Simulation summary

At the DFT (LDA) level, Cd1 O2 Zn1 (space group P4/mmm) shows a V/N of 11.5 Å^3/atom.